Formula	Space group	Case	Functional	Remark	Work function [eV]
AuAg4	R-3m	(10-11) surface, 4.9 Å film	HSE12s	-	4.37
WYC₂(110) surface	Pnma	film thickness 7.2 Å	DFT (r2SCAN)	-	3.77
Ba8CuGa2	C2/m	(110) surface, 10.8 Å film	DFT-LDA	-	0.56
Pt2Ag3	P42/m	(001) surface, 8.0 Å film	hybrid DFT (HSE06)	-	4.92
In₂Nb₅(100) surface	C2/m	film thickness 14.9 Å	DFT (PBEsol)	-	3.80
Ni₂MgCa₂(100) surface	Immm	film thickness 6.2 Å	DFT (PBEsol)	-	3.38
Sc3RhCo2	P4/mmm	(101) surface, 8.9 Å film	DFT (r2SCAN)	doubtful	3.41
SnGaPd₂Sr(100) surface	P4/nmm	film thickness 9.2 Å	DFT-LDA	-	3.59
BiHfTe	R3̄m	freestanding sheet, 1-layer	r2SCAN+D3(BJ)	-	4.66
L12 Tl₃Y(111) surface	-	film thickness 10.8 Å	hybrid DFT (HSE06)	-	3.79
Fe₂Ru₂V₃(0001) surface	R3̄m	film thickness 11.8 Å	DFT (r2SCAN)	doubtful	4.25
Zn₆RhY₂(112̄0) surface	P3̄m1	film thickness 11.1 Å	DFT-LDA	-	3.76
InZrSc	-	slab model of the (100) surface, slab thickness of about 8 Å	DFT (PBEsol)	-	3.16
Cu2Al3	P-3m1	(11-20) surface, 4.1 Å film	hybrid DFT (HSE06)	doubtful	4.45
InZnPd₂(110) surface	Fm3̄m	film thickness 11.1 Å	DFT (PBEsol)	-	4.65
AuCa₂Ge₂(010) surface	C2/m	film thickness 6.6 Å	r2SCAN+SOC	-	3.66